First-principles data

| Formula | System | Theory | Result |
|---|---|---|---|
| Ni(CO) adsorbed on Ni/Si-terminated NiSi(111) | - | rev-vdW-DF2 | shortest bond from adsorbate Ni to surface Si 2.26 Å; shortest bond from adsorbate Ni to surface Ni 2.49 Å; Ni-C bond length within the adsorbate 1.76 Å; C-O bond length within the adsorbate 1.15 Å |
| Ni(Me-amd) adsorbed on Si-terminated NiSi2(111) | Me-amd: N,N'-dimethylacetamidinate | rev-vdW-DF2 | shortest bond from adsorbate Ni to surface Si 2.22 Å; shortest bond from adsorbate Ni to surface Ni 2.58 Å; shortest bond from adsorbate N to surface Si 1.83 Å; longest C-N bond length within the adsorbate 1.46 Å; C-C bond length within the adsorbate 1.50 Å; Ni-N bond length within the adsorbate 1.92 Å |